DFT results

In-Ga-Zn oxide (amorphous, 1:3:2 metal atomic ratio), Ga atom (bonded to 4 O; 3.21 Å from the defect) at an O vacancy with one H 2.2 Å away (charge -1; as H on metal; the missing O was bonded to 3 Ga; the metals nearest to the vacant site are Ga at 1.6 Å, Ga at 1.6 Å, Ga at 2.5 Å, Ga at 3.2 Å and Ga at 3.3 Å) by HSE06 on r2SCAN geometries (remark: such values missed their lab check; a learned potential made the glass; metals trap two of the electrons, and in HSE06 such forms are almost never as stable as charge +1) -> NQCC C_Q for Ga-71 -22.2 MHz
lone Ge adatom on TiN(111) with O filling all the sites that the next N layer would occupy by r2SCAN+rVV10 (remark: not checked against measurements; an idealized termination) -> ΔE_ads from the free atom (negative = exothermic) -2.996 eV
chromium solute at the Σ11[1-10](113) symmetrical tilt grain boundary in face-centered cubic iridium, one solute per 0.86 nm² of boundary area by PBEsol (remark: the same calculation in r2SCAN missed its lab check) -> lowest segregation energy, referenced to a substitutional site in bulk Ir (negative values favour segregation) -0.01 eV
amorphous InGaO_x (In/Ga = 1/2), 12 O atoms (those within 4 Å of the defect) at an O vacancy (charge 0; the missing O was bonded to 3 Ga; nearest metals Ga at 1.5 Å, Ga at 1.6 Å, Ga at 2.6 Å, In at 3.1 Å and Ga at 3.4 Å) by r2SCAN (remark: not checked against measurements; a learned potential made the glass) -> initial-state ⟨E_B(defect) − E_B(no defect)⟩ for the O 1s level of the same atoms -0.24 eV
a-HfO2 on a-InGa3Zn2O8, O atom (bonded to 4 Hf at 2.05 to 2.80 Å; 3.6 Å from the defect's centre; 3.4 Å into the amorphous HfO2 from the interface) at an O vacancy with added 2 F (charge 0; 0.2 Å into the amorphous HfO2 from the interface) in a stack by HSE06 ΔSCF (remark: atoms' shifts narrowly missed their lab check; one small model of the interface; includes a wider rearrangement of the stack; a lower structure may be missing) -> E_B(O 1s, with defect) − E_B(O 1s, same atom without defect) -0.50 eV
Ta5N6 in P63/mcm, Ge on N's site by PBEsol on r2SCAN geometries (remark: not checked against measurements) -> defect formation energy of dissolved Ge, chemical potentials set by bulk Ge and N2 5.08 eV
SiH3Cl adsorbed on Si-terminated Mo3Si(110) with 8.9 × 10¹⁴ atoms/cm² of predeposited Si, supercell area of 1.35 nm² by r2SCAN+rVV10//rev-vdW-DF2 (remark: the same calculation in rev-vdW-DF2 missed its lab check on clean surfaces) -> adsorption energy E_ads (negative = bound) -0.39 eV
monoclinic ZrO2 in P21/c, La–Cl defect pair (La_Zr–Cl_O), charge -1, spin 1/2, on the O site with 3 Zr at a mean 2.09 Å, about C1 symmetry, nucleus: La with 6 O at 2.24 to 2.47 Å and 1 Cl at 2.78 Å, part of the defect, 3.66 Å from the atom with the most spin by DD-PBE0 on HSE06 geometries (remark: hardly checked against measurements for such a metal; the isotropic part lacks core polarization) -> ¹³⁹La isotropic hyperfine coupling constant -2.62 MHz, b(¹³⁹La) (A∥ = a_iso + 2b) 0.68 MHz
4H-SiC in P63mc, O–Be defect pair (O_i–Be_Si), most stable geometry for each charge state by DD-r2SCAN (remark: not checked against measurements) -> lowest of the three principal elastic dipole components, charge -1, Fermi level pinned to the VBM (positive = lattice dilation) 4.6 eV, intermediate principal component of the defect elastic dipole in charge state -1, Fermi energy at the valence-band maximum, positive for a defect that expands the host 6.4 eV, largest principal value of the elastic dipole tensor in charge state -1 with the Fermi level at the VBM (positive for lattice expansion) 26.0 eV
In-Ga-Zn oxide (amorphous, 1:2:1 metal atomic ratio), O atom (neighbours Ga at 1.81 Å (which has 4 O), Zn at 1.95 Å (4 O), In at 2.19 Å (6 O)), no defects, quench #7 by r2SCAN ΔSCF (remark: not checked against measurements; a learned potential made the glass) -> XPS chemical shift ΔE_b of the O 1s level relative to its mean in the defect-free film -0.36 eV
antiferrodistortive SrTiO3, Tc at the Ti position, charge 0, spin 3/2, about C1 symmetry, nucleus: O with 2 Ti at 1.90 to 2.01 Å and 2 Sr at 2.67 to 2.70 Å, 4.3 Å from the atom with the most spin, mean of 4 alike by HSE06 (remark: some of the distortion may be the host's own) -> oxygen-17 hyperfine interaction tensor eigenvalue closest to zero 0.14 MHz, ¹⁷O principal hyperfine coupling constant (middle by magnitude) 0.15 MHz, principal component of A(¹⁷O) with the largest absolute value -0.84 MHz, core correction A_1c to the ¹⁷O Fermi-contact hyperfine coupling 0.16 MHz
Sn5 cluster on H-terminated Si(111) (one H per top Si atom), most stable cluster geometry obtained, surface reaction not included by rev-vdW-DF2 (remark: the same calculation in r2SCAN+rVV10 missed its lab check; includes a change of depth between the clusters; rests on an intact structure that is metastable against reacting with the surface) -> binding energy relative to separate adsorbed clusters of 3 and 2 atoms (positive if bound) 3.15 eV